Computed values

beta-brass (CuZn) (Pm-3m), (110) surface, 10.3 Å film / GGA-PBEsol / mean distance to the nearest neighbour 2.499 Å / distance between the film's outermost nuclei 8.463 Å / shortest distance between two atoms 2.473 Å
(11-20)-oriented CuPt-ordered In0.5Ga0.5As surface, 8.3 Å film / RPBE / electron affinity 3.54 eV
Ga2NAs (P3m1), (11-20) surface, 7.3 Å film / RPBE (remark: doubtful: it includes the strain energy of another functional's geometry) / surface energy -0.05 J/m²
(001)-oriented orthorhombic Pt2Mo surface (Immm), 8.4 Å film / GGA-PBE / work function 5.39 eV
(111)-oriented cubic strontium chloride surface, 8.0 Å film / r²SCAN+rVV10+SOC / surface energy 0.30 J/m²
Ru (Fm-3m), (111) surface, 6.5 Å film / RPBE (remark: doubtful: it includes the strain energy of another functional's geometry) / surface energy 2.04 J/m²
MgSiO3, (001) film, about 7 Å thick, with S for the outermost O / vdW-DF-C09 / calculated band gap 1.61 eV
triclinic ordered Hf0.5Zr0.5N (P-1), W atom occupying a Zr lattice site, 1 in 8 / GGA-PBE / density of states within about 0.4 eV of the Fermi level 0.327 states/eV per atom